1. orthorhombic RuSb₂(010)/cubic ScNiSb(110) interface: r2SCAN+rVV10 ideal work of separation (W_sep) 1.80 J/m2, minimum atom–atom distance between film and substrate 2.48 Å, potential step due to the interface dipole 0.71 eV
2. Be₅Au/Si(100) interface: r2SCAN γ_int 1.18 J/m2
3. P41212 TeO2(101) on P3121 Se(10-10): r2SCAN+rVV10 ideal work of separation (W_sep) 0.27 J/m2, minimum atom–atom distance between film and substrate 2.89 Å, potential step due to the interface dipole 0.18 eV
4. cubic ScSe(100)/tetragonal Ba₂OTe(001) interface: r2SCAN+rVV10 minimum atom–atom distance between film and substrate 3.23 Å, potential step due to the interface dipole 0.80 eV
5. Pm-3m CoAl(100) on I-4 ZnAl2Te4(100): r2SCAN+rVV10 minimum atom–atom distance between film and substrate 2.31 Å, potential step due to the interface dipole -1.40 eV
6. P63mc BeO(11-20) on I-43d Bi4Si3O12(100): r2SCAN+rVV10 ideal work of separation (W_sep) 0.69 J/m2, minimum atom–atom distance between film and substrate 1.58 Å, potential step due to the interface dipole 0.43 eV
7. chalcopyrite MgGeAs₂(100)/tetragonal CdGeAs₂(100) heterointerface, fit 2: r2SCAN+rVV10 with HSE06 band edges (remark: not checked against measurements) valence band offset of MgGeAs₂ with respect to CdGeAs₂ -0.43 eV, conduction band offset of MgGeAs₂ with respect to CdGeAs₂ 0.63 eV
8. single-layer PtSe₂/NiSi₂(110) interface: r2SCAN+rVV10 with HSE06 band edges (remark: this method failed a lab check: a barrier's change between two contacts, against spectra) E_c − E_F at the interface 0.792 eV, E_F − E_v at the interface 0.949 eV